Computed values

* loss of one O atom from adsorbed HCOOH to the Ir(111) surface, leaving CHOH* and O*, at a CH$_{2}$CHCH$_{2}$ precoverage of 2.9 per nm², periodic surface cell of 1.03 square nanometres: harmonic transition-state theory on r2SCAN+rVV10//rev-vdW-DF2 (remark: the same calculation in rev-vdW-DF2 missed its lab check on clean surfaces' barriers) log10 k$_{fwd}$ (s⁻¹) at 200 °C 1.9, log10 k$_{fwd}$ (s⁻¹) at 300 °C 3.6, log10 k$_{fwd}$ (s⁻¹) at 400 °C 4.8, lg(k$_{rev}$/s⁻¹) at 300 °C, site-normalised, unit coverages 5.7
* the reaction NH3* → NH2* + H* on Mo(321) precovered with 2.4 (Cp) per nm², 1.67 nm² cell: harmonic transition-state theory on RPBE//rev-vdW-DF2 (remark: the layer has a lower arrangement that the search missed) log10 k$_{fwd}$ (s⁻¹) at 200 °C 6.3, log10 k$_{fwd}$ (s⁻¹) at 300 °C 7.4, log10 k$_{fwd}$ (s⁻¹) at 400 °C 8.2